Formula	System	Method	Remark	Reaction threshold energy from thermochemistry at 0 K [eV]
the gas-phase ion-pair formation e⁻ + tBuF → tBu⁺ + F⁻ + e⁻	parent molecule: tert-butyl fluoride	r2SCAN-D4//ωB97X-D3(BJ)	not checked against measurements	8.24
gas-phase dissociative electron attachment e⁻ + PCl2(OSiMe3) → PCl2 + OSiMe3⁻	-	B2GP-PLYP-D3(BJ)//ωB97X-D3(BJ)	not checked against measurements	1.50
the gas-phase dissociative electron attachment e⁻ + GeH2(OMe2) → GeH2⁻ + Me2O	-	PBE0-D3(BJ)//ωB97X-D3(BJ)	not checked against measurements	-0.47
F-loss channel forming CF3CHF⁻ in DEA to gaseous C2HF5	parent molecule: pentafluoroethane	PBE0-D3(BJ)//ωB97X-D3(BJ)	not checked against measurements	3.60
the gas-phase dissociative ionization e⁻ + Re(OH)2 → Re(OH) + OH⁺ + 2 e⁻	-	CCSD(T)//ωB97X-D3(BJ)	not checked against measurements; a ground state's spin is unsure	17.42
the gas-phase dissociative electron attachment e⁻ + SiHBrI2 → SiHBrI + I⁻	-	ωB97M-V//ωB97X-D3(BJ)	not checked against measurements	0.06
the gas-phase dissociative electron attachment e⁻ + CF3CF=CH2 → CF3⁻ + CH2=CF	parent molecule: 2,3,3,3-tetrafluoropropene	ωB97M-V//ωB97X-D3(BJ)	not checked against measurements	2.82
gas-phase dissociative ionization e⁻ + Me2O → CH2OMe⁺ + H + 2 e⁻	parent molecule: dimethyl ether	PBE0-D3(BJ)//ωB97X-D3(BJ)	-	11.01
gas-phase dissociative ionization e⁻ + RhCp(CO)(OH2) → RhCp(OH2) + CO⁺ + 2 e⁻	-	ωB97M-V//ωB97X-D3(BJ)	not checked against measurements	16.11
Br-loss channel forming HfBr2⁻ in DEA to gaseous HfBr3	-	ωB97M-V//ωB97X-D3(BJ)	not checked against measurements	2.93
gas-phase dissociative ionization e⁻ + tBuNH2 → tBu⁺ + NH2 + 2 e⁻	parent molecule: tert-butylamine	r2SCAN-D4//ωB97X-D3(BJ)	-	9.97
the gas-phase ion-pair formation e⁻ + CF3CN → CF2CN⁺ + F⁻ + e⁻	parent molecule: trifluoroacetonitrile	CCSD(T)//ωB97X-D3(BJ)	not checked against measurements	11.20
formation of the SnBr⁺/F⁻ ion pair in electron collisions with free SnFBr molecules	-	ωB97M-V//ωB97X-D3(BJ)	not checked against measurements	8.79
e + AsOF3 → O + AsF3+ + 2e (dissociative ionization, gas phase)	-	ωB97M-V//ωB97X-D3(BJ)	not checked against measurements	14.93
gas-phase dissociative ionization e⁻ + BEt2Cl → BEt2 + Cl⁺ + 2 e⁻	-	ωB97M-V//ωB97X-D3(BJ)	not checked against measurements	18.43
dissociative electron ionisation of isolated Au(PF3) (products: Au⁺, PF3, 2 e⁻)	-	PBE0-D3(BJ)//ωB97X-D3(BJ)	not checked against measurements	10.09
gas-phase dissociative electron attachment e⁻ + TaCl3(NMe2) → TaCl3⁻ + NMe2	-	ωB97M-V//ωB97X-D3(BJ)	not checked against measurements; a ground state's spin is unsure	2.43
gas-phase dissociative electron attachment e⁻ + WO2Et2 → W(O)Et2⁻ (rearranged) + O	-	ωB97M-V//ωB97X-D3(BJ)	not checked against measurements	5.21
formation of the RhCl⁺/F⁻ ion pair in electron collisions with free RhFCl molecules	-	PBE0-D3(BJ)//ωB97X-D3(BJ)	not checked against measurements	9.64
the gas-phase dissociative electron attachment e⁻ + BiO → Bi + O⁻	-	B2GP-PLYP-D3(BJ)//ωB97X-D3(BJ)	not checked against measurements	2.39
the gas-phase dissociative ionization e⁻ + Sb(OMe)2 → Sb(OMe) + OCH3⁺ (rearranged) + 2 e⁻	-	PBE0-D3(BJ)//ωB97X-D3(BJ)	not checked against measurements	10.06
dissociative ionization of gaseous ZnH(NH2) to ZnH⁺ + NH2 + 2e⁻ by electron impact	-	r2SCAN-D4//ωB97X-D3(BJ)	not checked against measurements	11.55
the gas-phase dissociative ionization e⁻ + SiCl3(NH2) → SiCl3⁺ + NH2 + 2 e⁻	-	PBE0-D3(BJ)//ωB97X-D3(BJ)	not checked against measurements	12.43
electron-induced dipolar dissociation of gaseous MoO(NH2) into MoO⁺ and NH2⁻	-	PBE0-D3(BJ)//ωB97X-D3(BJ)	not checked against measurements; a ground state's spin is unsure	11.00